Simulation summary

1. CsI6In2La [#146], -0.8% (0001) biaxial strain: HSE03 theoretical band gap 2.72 eV
2. CoPd7 [#139]: WC density of states within about 0.2 eV of the Fermi level 1.502 states/eV per atom, spin polarisation near the Fermi level -47.83 %, largest spin moment on one atom 2.181 μB
3. GaNiRuZn [#216]: HSE06 bulk modulus 192 GPa
4. B2BaBi2S8Sr [#8]: PBEsol formation energy -0.96 eV/atom